Calculated properties

r2SCAN on r2SCAN+rVV10 geometries gives an Al atom (bonded to 3 I, and to O of the surface) of intact adsorbed AlI3 on low-cristobalite SiO$_2$ (101) facet terminated by single silanols at 4.9/nm² (surface coverage 0.61 nm⁻²) a Bader charge of Al (ground state) of 2.23 e, a Bader charge of Al (with the core hole, counting its charge) of 1.74 e and an adsorbate's gain of Bader electrons with the core hole (which overstates the charge transfer) of 0.14.
TASK gives phosphorus substituting for silicon with added hydrogen close to the interface between Si$_4$O$_5$N$_2$ and Si(001) (located in Si, interface 1 at a distance of 7.7 Å) (remark: one site in one model; a metastable level in HSE06; its depth differs with its charge; the same calculation in HSE06 missed its lab check) a transition level above valence band of Si (+2/+1) of 0.17 eV.
rev-vdW-DF2//r2SCAN+rVV10 predicts that the reaction H2O(g) → O(surface) + H2(g) on initially clean Ir(111) after adsorption of 23.6 O atoms per nm² (simulation cell with a 0.76 nm² cross-section parallel to the surface) (remark: r2SCAN+rVV10 missed its lab check; a rebuilt layer, which a real surface needn't reach; r2SCAN+rVV10's magnetism here may be an artefact) has a mean reaction energy (from zero up to this coverage) of 1.30 eV.
r2SCAN+rVV10 gives initially bare rutile SnO2(110), after replacing 0.8 O per nm² by S (simulation cell with a 1.29 nm² cross-section parallel to the surface) (remark: sensitive to the slab's thickness) a number of broken back bonds in the cell of 0.